When a surface Ir atom (bonded to 9 Ir, and to Ru of the adsorbate; level with the adsorbate-free surface's top heavy atom; one of 2 alike) beside reacted RuCp2 (split into C10H8Ru (on Ir) and 2 × H (on Ir)) on pristine iridium (111) substrate (adsorption density 0.98 nm⁻²) is calculated with r2SCAN on r2SCAN+rVV10 geometries (remark: other products may be lower), the Bader charge on Ir in the ground state is -0.05 e and the Bader charge of Ir with the core hole (hole charge included) is -0.20 e.